Calculated properties

Formula & Symmetry & Theory & Remark & Highest zone-center phonon frequency [cm⁻¹] \\
\hline
Si4O13P2 & #2 & r2SCAN meta-GGA & without LO-TO splitting & 1240 \\
SnPbO3 & #161 & DFT (PBEsol) & without LO-TO splitting & 708 \\
Cd3I4Br2 & Pmmn & r²SCAN+rVV10 & without LO-TO splitting & 154 \\
Co3LiO5 & #8 & r²SCAN+U & without LO-TO splitting & 699 \\
AgLuSe2 & #164 & r²SCAN+rVV10 & without LO-TO splitting & 176 \\
KTaW2O9 & C2 & r2SCAN meta-GGA & without LO-TO splitting & 985 \\
Pb3IBrF4 & #107 & r²SCAN+rVV10 & without LO-TO splitting & 339 \\
Ga2PtTe4 & #87 & r²SCAN+rVV10 & without LO-TO splitting & 236 \\
SrTl2Cl4 & #139 & r2SCAN meta-GGA & without LO-TO splitting & 193 \\
GePoO4 & I41/a & r2SCAN meta-GGA & without LO-TO splitting & 760 \\
TaNa3Se4 & #217 & r2SCAN meta-GGA & without LO-TO splitting & 268 \\
TaO2(OCN) & Pc & r2SCAN meta-GGA & without LO-TO splitting & 2289 \\
UZnO4 & #74 & r²SCAN+rVV10 & without LO-TO splitting & 739 \\
Zr(OH)2F2·5H2O & #13 & r²SCAN+rVV10 & without LO-TO splitting & 3728 \\
Ti2BiNaO6 & #26 & r2SCAN meta-GGA & without LO-TO splitting & 823 \\
Zn2TeS & #122 & r2SCAN meta-GGA & without LO-TO splitting & 297 \\
PrScO3 & Pnma & r2SCAN meta-GGA & without LO-TO splitting & 670 \\
AlSb2S4Cl & #12 & r²SCAN+rVV10 & without LO-TO splitting & 358 \\
MgLiBN2 & #119 & r2SCAN meta-GGA & without LO-TO splitting & 1731 \\
TiCs2S3 & #63 & r2SCAN meta-GGA & without LO-TO splitting & 453 \\
NaZr2N3 & Cm & r2SCAN meta-GGA & without LO-TO splitting & 650 \\
BeCdSi2O6 & #21 & r2SCAN meta-GGA & without LO-TO splitting & 1065 \\
OsCs2O4 & #122 & r2SCAN meta-GGA & without LO-TO splitting & 885 \\
Na2Se2 & #194 & r²SCAN+rVV10 & without LO-TO splitting & 252 \\